{"compound": "antipolar Pbca phase of HfO2 with Sc substituted on 6.25% of the cation sites and 1.56% of the O sites vacant for charge compensation", "system": "polar-phase (001) in-plane lattice, ε∥ = +1%, this phase in its lowest-energy epitaxial orientation, single quasirandom Hf30Sc2O63 supercell", "method": "HSE06 on r2SCAN+rVV10 geometries", "remark": "not checked against measurements", "calculated band gap (counting any defect levels) [eV]": 5.17}
{"compound": "(Gd, Ta) co-doped rutile TiO2 with 1 Gd and 1 Ta on Ti sites in 16 formula units", "system": "stress-free Cm structure, most stable atomic arrangement found", "method": "HSE06 on r2SCAN+rVV10 geometries", "remark": "not checked against measurements; the rutile cell can't hold a distortion that may lower it; 4f levels left out", "calculated band gap [eV]": 3.39}
{"compound": "La,Ce-codoped polar orthorhombic (Pca2_1) Hf0.5Zr0.5O2 with La on 6.25% and Ce on 3.12% of the cation sites and compensating vacancies on 1.56% of the O sites", "system": "cell and ions relaxed to zero stress, single Zr15Hf14La2CeO63 SQS cell", "method": "HSE06 on r2SCAN+rVV10 geometries", "remark": "not checked against measurements", "calculated band gap (counting any defect levels) [eV]": 3.96}
{"compound": "antipolar orthorhombic (Pbca) ZrO2 with Mg on 3.12% of the cation sites, compensating vacancies on 1.56% of the O sites and uncompensated vacancies on 3.12% of the O sites", "system": "stress-free, one quasi-random Zr31MgO61 cell", "method": "HSE06 on r2SCAN+rVV10 geometries", "remark": "not checked against measurements", "calculated band gap (counting any defect levels) [eV]": 2.24}
{"compound": "AlN with dual cation substitution by Li (16.7%) and P (16.7%) in the layered-hexagonal (h-BN-type) phase, layers held planar", "system": "cell and ions relaxed to zero stress, single Al32Li8P8N48 SQS cell", "method": "DFT (r2SCAN)", "remark": "the same calculation in HSE06 missed its lab check", "calculated band gap (counting any defect levels) [eV]": 0.93}
{"compound": "zinc blende AlN with Li on 8.33% of the cation sites and Ta on 8.33% of the cation sites", "system": "stress-free, one quasi-random Al40Li4Ta4N48 cell", "method": "HSE06 on r2SCAN+rVV10 geometries", "remark": "this method missed its lab check", "calculated band gap (counting any defect levels) [eV]": 1.62}
{"compound": "a bilayer of GaSe-type Ga2SeTe (Te-Ga-Ga-Se from the bottom) on SnSe2 in AbC AccA stacking", "system": "sites lettered from the bottom, anions in capitals, strained to a common lattice", "method": "rev-vdW-DF2", "remark": "not checked against measurements; rough, as the gap is nearly or fully closed", "calculated band gap [eV]": 0.00}
{"compound": "antipolar Pbca phase of HfO2 with Gd substituted on 6.25% of the cation sites and 1.56% of the O sites vacant for charge compensation", "system": "polar-phase (001) in-plane lattice, ε∥ = +2%, this phase in its lowest-energy epitaxial orientation, single quasirandom Hf30Gd2O63 supercell", "method": "r2SCAN+rVV10", "remark": "not checked against measurements; 4f levels left out", "calculated band gap (counting any defect levels) [eV]": 4.41}
{"compound": "(Sc, Sb) co-doped rutile TiO2 with 1 Sc and 1 Sb on Ti sites in 16 formula units", "system": "most favourable arrangement found, vanishing stress tensor, Fmm2", "method": "DFT (PBEsol)", "remark": "not checked against measurements", "calculated band gap [eV]": 1.93}
{"compound": "a bilayer of GaSe-type GaInSe2 (Se-In-Ga-Se from the bottom) on SnSe2 in AbC BaaB stacking", "system": "sites lettered from the bottom, anions in capitals, strained to a common lattice", "method": "optB86b-vdW", "remark": "not checked against measurements", "calculated band gap [eV]": 0.57}
{"compound": "polar orthorhombic ZrO2 doped with 3.12% Sr (cation-site basis) with both compensating (1.56%) and uncompensated (3.12%) vacancies on the O sites", "system": "zero stress, one Zr31SrO61 SQS supercell, coherent switching path through the t-phase", "method": "HSE06 on r2SCAN+rVV10 geometries", "calculated band gap (at the transition state) [eV]": 2.06}
{"compound": "Hf0.5Zr0.5O2 with the monoclinic P21/c structure, Li acceptors on 6.25% of the cation sublattice, O-site vacancies (4.69%) providing charge compensation", "system": "cell and ions relaxed to zero stress, single Hf15Zr15Li2O61 SQS cell", "method": "HSE06 on r2SCAN+rVV10 geometries", "remark": "not checked against measurements", "calculated band gap (counting any defect levels) [eV]": 5.33}